First-principles data

| Compound | Functional | In-Cl distance (reacting bond in the first reactant) [Å] | In-Cl Mayer bond order (reacting bond in the first reactant) | Hirshfeld charge on the In in the first reactant [e] | Si-H distance (reacting bond in the second reactant) [Å] | Si-H Mayer bond order (reacting bond in the second reactant) | Hirshfeld charge on the Si in the second reactant [e] |
|---|---|---|---|---|---|---|---|
| vapor-phase conversion of InHCl2 and SiH4 into InH2Cl and SiH3Cl by exchange of ligands | ωB97X-D3(BJ) | 2.30 | 1.02 | 0.62 | 1.48 | 0.96 | 0.29 |